Simulation summary

formula  space group  system  experiment  method  remark  magnetic moment [μB per atom]
GaIrV (10-10)  P-62m, hexagonal  t_film = 6.2 Å  -  r²SCAN  -  0.6
Cu2Ce2Mg (100)  P4/mbm, tetragonal  t_film = 3.9 Å  -  rev-vdW-DF2  -  0.5
NiPtFe2 (100)  I-4m2, tetragonal  t_film = 5.5 Å  -  vdW-DF2  -  1.7
Fe6Al2GaB6  C2/m  -  -  rMS-RPBEl  -  0.6
NiPtCoFe (100)  I-4m2, tetragonal  t_film = 5.5 Å  -  MS-B86bl  -  1.6
hcp elemental erbium  -  -  saturation moment per atom 8.8 μB (hcp, in strong magnetic field)  r²SCAN  -  3.5
VZn2O4 (100)  C2/m, monoclinic  t_film = 15.2 Å  -  optB88-vdW  -  0.1
Al3IrFe2  P4/mmm, tetragonal  -  -  mBEEF  -  0.2
VTi2Se6  C2/m, monoclinic  -  -  PBEsol+SOC  -  0.1
AlMnSi (110)  I4mm, tetragonal  t_film = 10.6 Å  -  PBEsol  -  0.3
CoSc (110)  Pm-3m, cubic  t_film = 6.5 Å  -  HSE06  doubtful  0.4
Ni5Cu  P4/mmm  (110) surface, 6.9 Å film  -  PBEsol  -  0.5